First-principles data

[DFT (LDA)] alpha-copper metavanadate (P-1, triclinic), (100) slab, t_film = 13.3 Å: E_surf = 0.72 J/m^2
[DFT-PBEsol] CdTiCl6, freestanding sheet: a = 6.431 Å, mean distance to the closest neighbouring atom = 2.376 Å, vertical distance between the top and bottom atoms = 2.769 Å, average bond length from Cl to its 2 closest atoms = 2.477 Å
[optB88-vdW] trigonal NbWS3Se (P3m1, trigonal), neutral W on the Se site, supercell size: 24 atoms, reference: pure elements (remark: doubtful: it includes the strain energy of another functional's geometry): formation energy E_f = 4.62 eV
[MACE-MPA-0 (machine-learned potential)] triclinic Te11Se (P1, triclinic), neutral vacancy on the Te sublattice (site 4 of 6), Te-rich limit, 36-atom supercell (remark: doubtful: it relaxed to a cell whose proportions differ from the given one's by over 8%): formation energy E_f = 0.18 eV